Calculated properties

RPBE//rev-vdW-DF2 run on monatomic hydrogen adsorbed on the (100) facet of CoSi terminated by both Co and Si after uptake of 8.5 chlorine adatoms per square nanometer, simulation cell of 1.17 nm² in the surface plane (remark: the same calculation in rev-vdW-DF2 missed its lab check on clean surfaces; the surface itself rearranges) finished: formation energy (against H2(g)) = 0.04 eV, change in adsorption energy from the clean surface (positive if weaker) = 0.16 eV
DD-PBE0 run on F on O's site in amorphous In-Ga-Zn oxide (In:Ga:Zn = 1:3:2), at an O site originally bonded to Ga at 1.84 Å, Zn at 1.89 Å, In at 2.16 Å, Fermi level at the conduction band minimum, against ½F2 and ½O2 (remark: a learned potential made the glass; not checked against measurements; one site in one model; may include the glass's own relaxation) finished: formation energy (charge +1) = -0.11 eV
DFT-r2SCAN run on (N2)_i in amorphous In–Ga–Zn–O (In:Ga:Zn = 1:4:1), at a site next to a void, relaxing in charge state 0 to molecular N2 with one N not bonded to any metal and the other bonded to In at 2.48 Å, Fermi level at the CBM, relative to N2 gas (remark: a learned potential made the glass; not checked against measurements; without dispersion; one site in one model) finished: formation energy (charge 0) = 1.36 eV
DFT-r2SCAN run on near-interfacial oxygen vacancy in the SiO2/GaN(1-100) system, 2-coordinate site (bonded to Si) in a-SiO2, 3.5 Å away from interface 2, electron chemical potential at the GaN VBM, O2 molecules as reservoir (remark: one site in one model; not checked against measurements) finished: formation energy (charge +2) = 3.24 eV, formation energy (charge +1) = 5.19 eV, formation energy (charge 0) = 6.18 eV
rev-vdW-DF2 run on CCHCHCHC(C)CHC adsorbed on CO-precovered Ru(0001) with 3.9 CO per nm², simulation cell of 1.02 nm² in the surface plane (remark: this method missed its lab check on clean surfaces) finished: formation energy (against CH4(g) and H2(g)) = 7.32 eV, change in adsorption energy from the clean surface (positive if weaker) = -0.04 eV
HISS run on interstitial H in amorphous In-Ga-Zn oxide (In:Ga:Zn = 3:2:1), mean over sites, Fermi level at the conduction band minimum, against ½H2 (remark: a learned potential made the glass; not checked against measurements; some of its traps are shallow in r2SCAN, and may ionise in a larger cell) finished: formation energy (charge -1) = 0.46 eV
DFT-r2SCAN run on interstitial oxygen in amorphous InGaZnO4 quenched at 3 K/ps, at a site where it rests at charge 0 as a peroxide ion, with O bonded to Ga at 2.06 Å, In at 2.37 Å, In at 2.44 Å, and O bonded to Ga at 1.86 Å, In at 2.44 Å, Fermi level at the conduction band minimum, against ½O2 (remark: a learned potential made the glass; not checked against measurements, and a related check on crystals missed; one site in one model) finished: formation energy (charge -2) = -0.80 eV
rev-vdW-DF2 run on CH3CCHCCH2 adsorbed on the Al/Co-terminated CoAl(110) surface (remark: this method missed its lab check) finished: formation energy (against CH4(g) and H2(g)) = 4.48 eV
r²SCAN+rVV10//rev-vdW-DF2 run on Ir(cyclo[CCH2CH2CHCHCH2CH2CH])Cp adsorbed on Ir(211) (remark: the same calculation in rev-vdW-DF2 missed its lab check) finished: formation energy (against Ir(s), CH4(g) and H2(g)) = 10.78 eV
RPBE//rev-vdW-DF2 run on CH3NCH2CHN(CH3)CH3 adsorbed on the Ni/Si-terminated NiSi(111) surface (remark: the same calculation in rev-vdW-DF2 missed its lab check) finished: formation energy (against CH4(g), NH3(g) and H2(g)) = 5.96 eV
DFT-r2SCAN run on tungsten semicarbide (No. 162), neutral missing W atom (remark: not checked against measurements) finished: formation energy (against bulk W) = 1.42 eV
DFT-r2SCAN run on oxygen vacancy near the a-Al2O3/a-SiO2 interface, in a-Al2O3 3.7 Å from interface 1, at a site bound to 3 Al, Fermi energy at the a-Al2O3 valence-band edge, against the isolated O2 molecule (remark: one site in one model; includes a wider rearrangement of the stack; not converged with the cell's size; a lower structure may be missing; not checked against measurements) finished: formation energy (charge +2) = 1.28 eV
optB88-vdW//rev-vdW-DF2 run on CH2CHCHC adsorbed on the Al/Ir-terminated IrAl(110) surface (remark: the same calculation in rev-vdW-DF2 missed its lab check) finished: formation energy (against CH4(g) and H2(g)) = 4.33 eV
rev-vdW-DF2 run on CH3C(CH2)O/Cu(111) (remark: this method missed its lab check) finished: formation energy (against CH4(g), H2O(g) and H2(g)) = 2.91 eV
r²SCAN+rVV10//rev-vdW-DF2 run on Al(CH3)2 adsorbed on Al-terminated θ-CuAl2(001) precovered with 2.2 acac per nm², 1.83 nm² cell, acac: acetylacetonate (remark: the same calculation in rev-vdW-DF2 missed its lab check on clean surfaces; the surface itself rearranges; the layer has a lower arrangement that the search missed) finished: formation energy (against Al(s), CH4(g) and H2(g)) = 0.73 eV
rev-vdW-DF2 run on Si2 on the Al-terminated (110) surface of Al3Ta (remark: this method missed its lab check) finished: formation energy (against SiH4(g) and H2(g)) = 0.03 eV
DFT-HSE06 run on interstitial F in amorphous In-Ga-Zn oxide (In:Ga:Zn = 3:1:1), at a site where it rests at charge -1 as a fluoride ion, with F bonded to In at 2.17 Å, Ga at 2.18 Å, In at 2.21 Å, Fermi level at the conduction band minimum, against ½F2 (remark: a learned potential made the glass; not checked against measurements; one site in one model) finished: formation energy (charge -1) = -2.74 eV
HSE06 (relaxed in HSE06) run on one added water molecule (whole or as two hydroxyls) in amorphous In-Zn oxide (In:Zn = 1:5), at a site beside a void where it rests at charge 0 as two hydroxyls, with O bonded to Zn at 2.05 Å, Zn at 2.06 Å, Zn at 2.21 Å, and O bonded to Zn at 1.95 Å, Zn at 2.01 Å, Zn at 2.05 Å, Fermi level at the conduction band minimum, against water vapour (remark: a learned potential made the glass; not checked against measurements, and a related check on crystals missed; without dispersion; one site in one model; includes a lasting rearrangement of the glass) finished: formation energy (charge 0) = -0.02 eV
DFT-HSE06 run on an O vacancy holding one H in amorphous In-Ga oxide (In:Ga = 2:1), mean over sites, Fermi level at the conduction band minimum, against ½O2 and ½H2 (remark: a learned potential made the glass; not checked against measurements; some of its traps are shallow in r2SCAN, and may ionise in a larger cell) finished: formation energy (charge -1) = 5.08 eV
optB88-vdW//rev-vdW-DF2 run on BBr/W(110) (remark: the same calculation in rev-vdW-DF2 missed its lab check) finished: formation energy (against BH3(g), HBr(g) and H2(g)) = -2.55 eV
r²SCAN+rVV10//rev-vdW-DF2 run on Rh(cyclo[C(CHCH3)CHCHCHCH])(chd) adsorbed on Rh(211), chd: 1,3-cyclohexadiene (remark: the same calculation in rev-vdW-DF2 missed its lab check; some starts fell apart, so it may be short-lived; the slab's lower magnetic state isn't used) finished: formation energy (against Rh(s), CH4(g) and H2(g)) = 10.35 eV
HSE06 (relaxed in HSE06) run on O_i in a-In-Ga-O (In:Ga = 3:1), at a site where it rests at charge 0 as a peroxide ion, with O bonded to In at 2.13 Å, In at 2.32 Å, In at 2.38 Å, and O bonded to In at 2.14 Å, In at 2.15 Å, Fermi level at the conduction band minimum, against ½O2 (remark: a learned potential made the glass; not checked against measurements, and a related check on crystals missed; one site in one model; includes a lasting rearrangement of the glass) finished: formation energy (charge -1) = 0.55 eV, formation energy (charge -2) = -0.57 eV
RPBE//rev-vdW-DF2 run on CH3N(C)CH2CN(CH)CH3/Ni(111) (remark: the same calculation in rev-vdW-DF2 missed its lab check) finished: formation energy (against CH4(g), NH3(g) and H2(g)) = 9.92 eV
r²SCAN+rVV10//rev-vdW-DF2 run on CH3CHCH adsorbed on the N/Ti-terminated TiN(100) surface (remark: the same calculation in rev-vdW-DF2 missed its lab check) finished: formation energy (against CH4(g) and H2(g)) = 3.28 eV